DFT results

Formula; Space group; Theory; Result; lab value
monoclinic C9H15NO7; P2_1; hybrid DFT (HSE06); "calculated least direct gap 4.74 eV; calculated band gap with spin-orbit coupling 4.73 eV"; -
Ca4HgCl8; C2/m; hybrid DFT (HSE06); "calculated least direct gap 4.50 eV; calculated band gap with spin-orbit coupling 4.41 eV; calculated least direct gap with spin-orbit coupling 4.41 eV"; -
monoclinic RbCoCrF6; C2/m; hybrid DFT (HSE06); calculated least direct gap 3.75 eV; -
monoclinic Si (silicon); C2/m; GW (G0W0 from r2SCAN); "calculated least direct gap 1.26 eV; quasiparticle weight at valence top 0.77; quasiparticle weight at conduction bottom 0.78"; Si (diamond, Fd-3m): smallest direct gap 3.4 eV (approximate)
K3Gd3P4S16; C2/c; hybrid DFT (HSE06); calculated least direct gap 3.44 eV; -
triclinic Co3OF5; P-1; hybrid DFT (HSE06); calculated least direct gap 2.65 eV; -
Na7O2BrCl2; I4/mmm; hybrid DFT (HSE06); "calculated least direct gap 3.46 eV; calculated band gap with spin-orbit coupling 3.44 eV"; -
trigonal RbGaUBr6; P-31c; hybrid DFT (HSE06); calculated least direct gap 2.65 eV; -